zinc-blende AlP (F-43m), Sr on Al's site
functional: DD-RSH-CAM
distance from the Sr atom to its nearest neighbour, P (charge +1): 2.82 Å
displacement of the Sr atom from the lattice site (charge +1): 1.06 Å
distance from the Sr atom to its nearest neighbour, P (charge 0): 2.73 Å
displacement of the Sr atom from the lattice site (charge 0): 0.80 Å